Computed values

Crystal  Symmetry  System  Theory  Total energy with respect to the R3̄ configuration with 25% unlike-atom pairs [meV per atom]
MgTiO3  R-3  R-3 order with 62% unlike pairs  HSE06 hybrid DFT  87.68
LN-type ZnTiO₃  -  -  RPA@r²SCAN  23.91
CdSnO₃  R3c, No. 161  ordered, space group R3, 100% unlike pairs  r2SCAN meta-GGA  15.87